{"compound": "monoclinic MgCd2ZnSO3", "space_group": "Pm", "system": "uniaxial strain ∥ [010]: -0.8%", "method": "PBEsol", "lowest optical phonon frequency at Γ (imaginary shown as negative) [cm⁻¹]": 59.32}
{"compound": "rhombohedral Ba2CoAl", "space_group": "R3m", "method": "r²SCAN", "lowest optical phonon frequency at Γ (imaginary shown as negative) [cm⁻¹]": 36.08}
{"compound": "orthorhombic B4PAs2Sb", "space_group": "Pmm2", "system": "-0.5% (100) biaxial strain", "method": "r²SCAN", "lowest optical phonon frequency at Γ (imaginary shown as negative) [cm⁻¹]": 126.1, "direction-averaged lattice contribution to the thermal conductivity at 300 K [W/m·K]": 223.7, "average κ_L at 300 K (isotopically pure) [W/m·K]": 264.8}
{"compound": "hexagonal CsZnAs", "space_group": "P63/mmc", "method": "PET-OMAD-S (machine-learned potential)", "lowest optical phonon frequency at Γ (imaginary shown as negative) [cm⁻¹]": 44.36, "direction-averaged lattice contribution to the thermal conductivity at 300 K [W/m·K]": 1.901, "in-plane (⊥ c) lattice thermal conductivity at 300 K [W/m·K]": 2.445, "κ_ph ∥ c at 300 K [W/m·K]": 0.814, "average κ_L at 300 K (isotopically pure) [W/m·K]": 1.925}
{"compound": "orthorhombic Bi2Se2Te", "space_group": "Immm", "method": "PBEsol", "lowest optical phonon frequency at Γ (imaginary shown as negative) [cm⁻¹]": -28.20}
{"compound": "orthorhombic Zr2Co2Ag", "space_group": "Immm", "system": "+0.75% (001) biaxial strain", "method": "PBEsol", "lowest optical phonon frequency at Γ (imaginary shown as negative) [cm⁻¹]": 110.6}
{"compound": "ZrVW2", "space_group": "P4/mmm", "system": "on the lattice of NbVW2", "method": "SevenNet-l3i5 (machine-learned potential)", "lowest optical phonon frequency at Γ (imaginary shown as negative) [cm⁻¹]": 109.6}
{"compound": "tetragonal Ti4Cr", "space_group": "I4/m", "system": "ε_biax = +3% in the (001) plane, all other strains zero", "method": "PBEsol", "lowest optical phonon frequency at Γ (imaginary shown as negative) [cm⁻¹]": 71.56}
{"compound": "cubic MgHfIrIn", "space_group": "F-43m", "method": "HSE06", "lowest optical phonon frequency at Γ (imaginary shown as negative) [cm⁻¹]": 126.8}
{"compound": "tetragonal Na2AgPO4", "space_group": "I-42m", "method": "MACE-MPA-0 (machine-learned potential)", "lowest optical phonon frequency at Γ (imaginary shown as negative) [cm⁻¹]": 47.73}
{"compound": "tetragonal Ag8Al", "space_group": "I4/mmm", "system": "ε_biax = +3% in the (110) plane, all other strains zero", "method": "PBEsol", "lowest optical phonon frequency at Γ (imaginary shown as negative) [cm⁻¹]": 69.44}
{"compound": "HfPtS4", "space_group": "P-3m1", "system": "+2% biaxial strain in the (0001) plane", "method": "rVV10", "lowest optical phonon frequency at Γ (imaginary shown as negative) [cm⁻¹]": 28.08}
{"compound": "tetragonal LaNiZnGa2", "space_group": "I-4m2", "method": "PBEsol", "lowest optical phonon frequency at Γ (imaginary shown as negative) [cm⁻¹]": 30.58}
{"compound": "BaCaMg", "space_group": "Imma", "method": "PBEsol", "lowest optical phonon frequency at Γ (imaginary shown as negative) [cm⁻¹]": 33.08, "electron-phonon coupling constant λ": 0.372, "electron mean free path at 300 K [nm]": 3.982}
{"compound": "orthorhombic WGeSi", "space_group": "Cmmm", "method": "PET-OMat-S (machine-learned potential)", "lowest optical phonon frequency at Γ (imaginary shown as negative) [cm⁻¹]": 125.1}
{"compound": "hexagonal Ba3B2Ti3O12", "space_group": "P-62m", "method": "PBEsol", "lowest optical phonon frequency at Γ (imaginary shown as negative) [cm⁻¹]": -126.0, "one-third of the trace of the high-frequency dielectric tensor": 5.058, "long-wavelength refractive index n_∞ averaged over polarisation directions": 2.249, "refractive index difference n_e − n_o": 0.187}